First-principles data

With r²SCAN, we obtain for interstitial B in YRh4Ge6 (I-42m) a binding energy of a single interstitial B atom of -2.01 eV, a lattice volume expansion due to a single boron interstitial of 5.4 Å3 and a M_tot(host cell + one B atom) − M_tot(host cell) of 0.00 Bohr magnetons.

With r²SCAN, we obtain for the (0001) LaTaSi3 surface (P6_3/mmc) a vacuum work function of 3.33 eV.